{"compound": "InSI (indium thioiodide)", "space_group": "P2₁/c", "system": "(100)-oriented surface", "method": "DFT-r2SCAN", "ionization energy [eV]": 6.71}
{"compound": "SbPO₄ (antimony orthophosphate)", "space_group": "P2₁/m", "system": "(001)-oriented surface", "method": "r2SCAN+rVV10", "ionization energy [eV]": 6.59}
{"compound": "MgKAs", "space_group": "P4/nmm", "system": "(001)-oriented surface", "method": "r2SCAN+rVV10", "ionization energy [eV]": 2.14}
{"compound": "KAgSe", "space_group": "P4/nmm", "system": "(001) surface", "method": "r2SCAN+rVV10", "ionization energy [eV]": 2.40}
{"compound": "Na₄TiO₄ (sodium orthotitanate)", "space_group": "P1̄", "system": "(011)-oriented surface", "method": "DFT-r2SCAN", "ionization energy [eV]": 4.52}
{"compound": "brannerite-type zinc metavanadate", "space_group": "C2/m", "system": "(201)-oriented surface", "method": "DFT-r2SCAN", "ionization energy [eV]": 8.51}
{"compound": "Dy₂PbTe₄", "space_group": "P2/m", "system": "(001)-oriented surface", "method": "DFT-r2SCAN", "remark": "4f levels left out", "ionization energy [eV]": 4.55}
{"compound": "RbCa₂Nb₃O₁₀ (rubidium calcium niobate)", "space_group": "P4/mmm", "system": "(001)-oriented surface", "method": "DFT-r2SCAN", "ionization energy [eV]": 4.58}
{"compound": "Ni₂TeO₃Cl₂", "space_group": "P2₁/m", "system": "(001)-oriented surface", "method": "r2SCAN+U+rVV10", "ionization energy [eV]": 7.64}
{"compound": "cubic perovskite calcium titanium trioxide", "system": "(110)-oriented surface", "method": "DFT-r2SCAN", "ionization energy [eV]": 6.55}
{"compound": "GaCd₂CuS₄", "space_group": "Cm", "system": "(010)-oriented surface", "method": "DFT-r2SCAN", "ionization energy [eV]": 5.10}
{"compound": "BaSnSb2", "space_group": "Pnma", "system": "(100) surface", "method": "r2SCAN+rVV10", "ionization energy [eV]": 3.85}
{"compound": "InBiBa₄O₈", "space_group": "Cmmm", "system": "(010)-oriented surface", "method": "DFT-r2SCAN", "ionization energy [eV]": 3.71}
{"compound": "Sn₃PbO₈", "space_group": "Immm", "system": "(010)-oriented surface", "method": "DFT-r2SCAN", "ionization energy [eV]": 7.67}
{"compound": "K3VO4", "space_group": "P213", "system": "(110) surface", "method": "DFT-r2SCAN", "ionization energy [eV]": 5.34}
{"compound": "Al₂O₃ (aluminum(III) oxide)", "space_group": "Pbcn", "system": "(100)-oriented surface", "method": "DFT-r2SCAN", "ionization energy [eV]": 6.34}
{"compound": "AlSiCN", "space_group": "Pca21", "system": "(010) surface", "method": "DFT-r2SCAN", "ionization energy [eV]": 4.89}
{"compound": "defect chalcopyrite manganese selenogallate", "system": "(100)-oriented surface", "method": "DFT-r2SCAN", "ionization energy [eV]": 5.93}
{"compound": "Ba₂Si (dibarium silicide)", "space_group": "Pnma", "system": "(001)-oriented surface", "method": "DFT-r2SCAN", "ionization energy [eV]": 1.97}
{"compound": "Hf₃Ba₄O₁₀", "space_group": "I4/mmm", "system": "(001)-oriented surface", "method": "DFT-r2SCAN", "ionization energy [eV]": 4.00}
{"compound": "ZnNa₂O₂", "space_group": "P2₁/c", "system": "(111̄)-oriented surface", "method": "DFT-r2SCAN", "ionization energy [eV]": 3.58}
{"compound": "cryolite-type trisodium hexafluorochromate", "system": "(100)-oriented surface", "method": "DFT-r2SCAN", "ionization energy [eV]": 4.94}
{"compound": "HgCs₂Te", "space_group": "Fm3̄m", "system": "(111)-oriented surface", "method": "r2SCAN+rVV10", "ionization energy [eV]": 3.41}
{"compound": "Mg₂BO₃F", "space_group": "Pnma", "system": "(210)-oriented surface", "method": "DFT-r2SCAN", "ionization energy [eV]": 6.20}